Formula & Method & Remark & log10(k1/s⁻¹), forward step, T = 200 °C & log10(k1/s⁻¹), forward step, T = 300 °C & log10(k1/s⁻¹), forward step, T = 400 °C & Base-10 logarithm of the reverse reaction rate constant in s⁻¹ at 300 °C \\
\hline
the reaction cyclo[C(CH2CH3)(O)CCCCH]* → CH3CH2C(C)(O)CHCC* on Ru(10-15) & harmonic transition-state theory on rev-vdW-DF2 & this method missed its lab check on barriers; the barrier may be too low, as DFT didn't follow the whole path & 10.6 & 11.0 & 11.4 & 1.8 \\